Calculated properties

rhombohedral TiWCP(11-20) [R3m, No. 160], 9.4 Å thick film by PBEsol => average distance from each atom to its closest neighbor 2.168 Å, film thickness measured between the outermost atomic centers 8.435 Å, shortest interatomic contact 2.010 Å